First-principles data

| formula | space group | functional | correction by diffusion Monte Carlo to the cohesive energy [eV per atom] |
|---|---|---|---|
| monoclinic sodium silicide | C2/c, no. 15 | diffusion Monte Carlo on cohesion (with LDA's fixed nodes, against r2SCAN) | -0.04 |
| monoclinic SbSe2 | C2/m, no. 12 | diffusion Monte Carlo on cohesion (with LDA's fixed nodes, against r2SCAN) | 0.02 |
| CaAl2Si2-type BaMg2As2 | P-3m1, no. 164 | diffusion Monte Carlo on cohesion (with LDA's fixed nodes, against r2SCAN) | -0.10 |
| rhombohedral calcium nitride hydride | R-3m, no. 166 | diffusion Monte Carlo on cohesion (with LDA's fixed nodes, against r2SCAN) | -0.15 |